Calculated properties

Q: What does PET-OMat-S (machine-learned potential) give for Ti2RhPtGa2 [P-6m2]?
A: The bulk modulus is 154 GPa.

Task: estimate the MACE-MPA-0 (machine-learned potential) result for Ni6TiSiGe3 [P-6m2].
Answer: bulk modulus 163 GPa

Q: What does DFT-PBEsol give for Sc₂Zr₂Se₅S [Pm, no. 6]?
A: The bulk modulus is 47 GPa.

Task: estimate the PET-MAD-S 1.6 (machine-learned potential) result for Zr5TaRu8Ga2 [P2/m].
Answer: bulk modulus 176 GPa

Task: estimate the PET-OMat-S (machine-learned potential) result for In3Se4 [C2/m].
Answer: bulk modulus 36 GPa

Task: estimate the DFT-PBEsol result for Y₂Ta₂C₃ [C2/m, no. 12].
Answer: bulk modulus 163 GPa

Task: estimate the DFT-r2SCAN result for ScHfRuIr [Imm2, no. 44].
Answer: bulk modulus 195 GPa

Task: estimate the SevenNet-l3i5 (machine-learned potential) result for Ti₇Ni₆ [R-3m, no. 166].
Answer: bulk modulus 161 GPa